DFT results

SrCu3Ge4O12 (Im-3) (keeping the SrCu3Sn4O12 lattice) was studied in DFT (PBEsol) (remark: doubtful: two programs disagree under PBEsol), where its bulk modulus B_0 equals 96 GPa.

Ti4Ni4GeSi3 (Pm) (uniaxial strain ε = +1% along [100]) was studied in DFT (r2SCAN), where its D(E) averaged from about 0.4 eV below to about 0.4 eV above E_F equals 0.469 states/eV per atom.

Ta4Si3P (R-3m) was studied in DFT (r2SCAN), where its volume per atom equals 17 Å3/atom.

Na3InCl6 (R3) (under 4 GPa pressure) was studied in DFT (PBEsol), where its volume per atom equals 22 Å3/atom.